formula	symmetry	case	method	remark	result
tetragonal Ca5Ge3	I4/mcm, tetragonal	Sb-on-Ge substitution (Sb_Ge) (8-fold site), 1/12 substitution	rSCAN	-	D(E) averaged from about 0.4 eV below to about 0.4 eV above EF 0.301 states/eV per atom
tetragonal TiPtAu (110)	P4/nmm, tetragonal	9.5-Å-thick slab	AM05	doubtful: it includes the strain energy of another functional's geometry	specific surface energy 1.76 J/m2
trigonal Ni2AuIn2	P3m1, trigonal	neutral missing Ni atom (v_Ni) (next to 4 Au, 4 In and 3 Ni), supercell size: 30 atoms, reference: pure elements	DFT-HSE06	doubtful: it includes the strain energy of another functional's geometry	E_f 0.49 eV
fluorite-type AuGa2 (111)	-	7.0-Å-thick slab	DFT-PBEsol	-	WF 4.21 eV